Computed values

* Bi4PbTe7 (P-3m1), p-type carriers: HSE06 + SOC Seebeck coefficient at 300 K (doping 1e+21 per cm³) 19 μV/K
* NiNaIO6 (P312), p-type carriers: HSE06 + SOC (remark: The holes are so heavy that they may hop rather than move in bands, which the calculation assumes) Seebeck coefficient at 300 K (doping 1e+18 per cm³) 795 μV/K, Seebeck coefficient at 300 K (doping 1e+19 per cm³) 596 μV/K, Seebeck coefficient at 300 K (doping 1e+20 per cm³) 400 μV/K, Seebeck coefficient at 300 K (doping 1e+21 per cm³) 213 μV/K
* SrP8N14 (Cmcm), conduction-band electrons: HSE06 + SOC Seebeck coefficient at 300 K (doping 1e+18 per cm³) -500 μV/K, Seebeck coefficient at 300 K (doping 1e+19 per cm³) -304 μV/K, Seebeck coefficient at 300 K (doping 1e+20 per cm³) -125 μV/K, Seebeck coefficient at 300 K (doping 1e+21 per cm³) -35 μV/K
* Sn4Bi2Se7 (C2/m), conduction-band electrons: HSE06 + SOC Seebeck coefficient at 300 K (doping 1e+21 per cm³) -8 μV/K
* DyCsS2 (P6_3/mmc), conduction-band electrons: r²SCAN + SOC Seebeck coefficient at 300 K (doping 1e+21 per cm³) -37 μV/K
* Al2Zn2S5 (P2_1), conduction-band electrons: HSE06 + SOC Seebeck coefficient at 300 K (doping 1e+21 per cm³) -52 μV/K
* VCu2AgSe4 (P-42m), conduction-band electrons: HSE06 + SOC Seebeck coefficient at 300 K (doping 1e+18 per cm³) -668 μV/K, Seebeck coefficient at 300 K (doping 1e+19 per cm³) -470 μV/K, Seebeck coefficient at 300 K (doping 1e+20 per cm³) -281 μV/K, Seebeck coefficient at 300 K (doping 1e+21 per cm³) -124 μV/K
* SnBi4Te7 (P-3m1), p-type carriers: HSE06 + SOC Seebeck coefficient at 300 K (doping 1e+21 per cm³) -5 μV/K
* 51R-SiC (R3m), p-type carriers: HSE06 + SOC Seebeck coefficient at 300 K (doping 1e+18 per cm³) 600 μV/K, Seebeck coefficient at 300 K (doping 1e+19 per cm³) 402 μV/K, Seebeck coefficient at 300 K (doping 1e+20 per cm³) 208 μV/K, Seebeck coefficient at 300 K (doping 1e+21 per cm³) 69 μV/K
* Sr2Ba2As2O (I4/mmm), p-type carriers: HSE06 + SOC Seebeck coefficient at 300 K (doping 1e+21 per cm³) 34 μV/K
* ZrGeTe (P4/nmm), p-type carriers: HSE06 + SOC Seebeck coefficient at 300 K (doping 1e+18 per cm³) 1 μV/K, Seebeck coefficient at 300 K (doping 1e+19 per cm³) 1 μV/K, Seebeck coefficient at 300 K (doping 1e+20 per cm³) 1 μV/K
* CaGe2 (P6_3mc), p-type carriers: r²SCAN + SOC (remark: The undoped crystal's own electrons and holes change the coefficient by 10 μV/K or more up to 10²⁰ per cm³ at 300 K, up to 10²⁰ at 600 K and up to 10²⁰ at 900 K, and the second set's often at heavier doping and lower temperature too. Those values, of which some even have their sign reversed, hang on the overlap, and on giving electrons and holes the same relaxation time. r2SCAN can close a real gap. HSE06 gives these bands no gap) Seebeck coefficient at 300 K (doping 1e+21 per cm³) 8 μV/K
* LaBi3S6 (P21/m), electrons: HSE06 + SOC Seebeck coefficient at 300 K (doping 1e+21 per cm³) -7 μV/K
* YAl3C3 (P63/mmc), holes: r²SCAN + SOC (remark: The undoped crystal's own electrons and holes change the coefficient by 10 μV/K or more up to 10¹⁸ per cm³ at 300 K, up to 10¹⁹ at 600 K and up to 10²⁰ at 900 K, and the second set's often at heavier doping and lower temperature too. Those values, of which some even have their sign reversed, hang on the gap, and on giving electrons and holes the same relaxation time. r2SCAN usually makes a gap too narrow. HSE06 gives these bands a gap of 0.60 eV) Seebeck coefficient at 300 K (doping 1e+21 per cm³) 36 μV/K
* AlScO3 (P2_1/m), conduction-band electrons: HSE06 + SOC Seebeck coefficient at 300 K (doping 1e+18 per cm³) -622 μV/K, Seebeck coefficient at 300 K (doping 1e+19 per cm³) -425 μV/K, Seebeck coefficient at 300 K (doping 1e+20 per cm³) -236 μV/K, Seebeck coefficient at 300 K (doping 1e+21 per cm³) -91 μV/K
* Mg3Rb4H10 (Cmce), conduction-band electrons: HSE06 + SOC Seebeck coefficient at 300 K (doping 1e+21 per cm³) -38 μV/K
* VTl3Se4 (I-43m), conduction-band electrons: HSE06 + SOC Seebeck coefficient at 300 K (doping 1e+18 per cm³) -711 μV/K, Seebeck coefficient at 300 K (doping 1e+19 per cm³) -513 μV/K, Seebeck coefficient at 300 K (doping 1e+20 per cm³) -321 μV/K, Seebeck coefficient at 300 K (doping 1e+21 per cm³) -146 μV/K
* Sr2Mg2P3 (C2/m), electrons: HSE06 + SOC Seebeck coefficient at 300 K (doping 1e+21 per cm³) -10 μV/K
* GaCaGe (P6_3/mmc), p-type carriers: r²SCAN + SOC (remark: The undoped crystal's own electrons and holes change the coefficient by 10 μV/K or more up to 10²¹ per cm³ at 300 K, up to 10²¹ at 600 K and up to 10²¹ at 900 K, and the second set's often at heavier doping and lower temperature too. Those values, of which some even have their sign reversed, hang on the overlap, and on giving electrons and holes the same relaxation time. r2SCAN can close a real gap. HSE06 gives these bands no gap) Seebeck coefficient at 300 K (doping 1e+18 per cm³) -18 μV/K, Seebeck coefficient at 300 K (doping 1e+19 per cm³) -18 μV/K, Seebeck coefficient at 300 K (doping 1e+20 per cm³) -18 μV/K
* FeAs4 (C2/m), conduction-band electrons: HSE06 + SOC Seebeck coefficient at 300 K (doping 1e+18 per cm³) -428 μV/K, Seebeck coefficient at 300 K (doping 1e+19 per cm³) -253 μV/K, Seebeck coefficient at 300 K (doping 1e+20 per cm³) -126 μV/K, Seebeck coefficient at 300 K (doping 1e+21 per cm³) -36 μV/K
* Nd2O4 (C2/m), conduction-band electrons: HSE Seebeck coefficient at 300 K (doping 1e+21 per cm³) -47 μV/K
* LaSe2 (P4/nmm), holes: r²SCAN + SOC (remark: The undoped crystal's own electrons and holes change the coefficient by 10 μV/K or more up to 10²⁰ per cm³ at 300 K, up to 10²¹ at 600 K and up to 10²¹ at 900 K, and the second set's often at heavier doping and lower temperature too. Those values hang on the overlap, and on giving electrons and holes the same relaxation time. r2SCAN can close a real gap) Seebeck coefficient at 300 K (doping 1e+21 per cm³) 0 μV/K
* Ca3Ga5 (Cmcm), electrons: HSE06 + SOC Seebeck coefficient at 300 K (doping 1e+18 per cm³) 5 μV/K, Seebeck coefficient at 300 K (doping 1e+19 per cm³) 5 μV/K, Seebeck coefficient at 300 K (doping 1e+21 per cm³) 8 μV/K
* Ni3Ca2O8 (C2/m), conduction-band electrons: HSE06 + SOC Seebeck coefficient at 300 K (doping 1e+18 per cm³) -690 μV/K, Seebeck coefficient at 300 K (doping 1e+19 per cm³) -492 μV/K, Seebeck coefficient at 300 K (doping 1e+20 per cm³) -295 μV/K, Seebeck coefficient at 300 K (doping 1e+21 per cm³) -112 μV/K
* HfSiSe (P4/nmm), conduction-band electrons: HSE06 + SOC Seebeck coefficient at 300 K (doping 1e+21 per cm³) 0 μV/K
* AlCaH5 (P2_1/c), conduction-band electrons: r²SCAN + SOC Seebeck coefficient at 300 K (doping 1e+21 per cm³) -17 μV/K
* Ca2Ba3Si2N6 (C2/c), p-type carriers: HSE06 + SOC Seebeck coefficient at 300 K (doping 1e+21 per cm³) 68 μV/K
* La2CaO4 (Pnma), conduction-band electrons: r²SCAN + SOC Seebeck coefficient at 300 K (doping 1e+21 per cm³) -38 μV/K
* C4H10CaN2O10 (C2/c), conduction-band electrons: HSE06 + SOC (remark: The electrons are so heavy that they may hop rather than move in bands, which the calculation assumes) Seebeck coefficient at 300 K (doping 1e+21 per cm³) -111 μV/K
* Ge2Sb2Se5 (P-3m1), electrons: r²SCAN + SOC (remark: The undoped crystal's own electrons and holes change the coefficient by 10 μV/K or more up to 10¹⁹ per cm³ at 600 K and up to 10¹⁹ at 900 K, and the second set's often at heavier doping and lower temperature too. Those values, of which some even have their sign reversed, hang on the gap, and on giving electrons and holes the same relaxation time. r2SCAN usually makes a gap too narrow. HSE06 gives these bands a gap of 0.38 eV) Seebeck coefficient at 300 K (doping 1e+21 per cm³) -43 μV/K
* Ca2B2O5 (P2_12_12_1), conduction-band electrons: HSE06 + SOC Seebeck coefficient at 300 K (doping 1e+18 per cm³) -411 μV/K, Seebeck coefficient at 300 K (doping 1e+19 per cm³) -220 μV/K, Seebeck coefficient at 300 K (doping 1e+20 per cm³) -74 μV/K
* ordered Mg0.2Cd0.8Te (R3m), p-type carriers: HSE06 + SOC Seebeck coefficient at 300 K (doping 1e+21 per cm³) 29 μV/K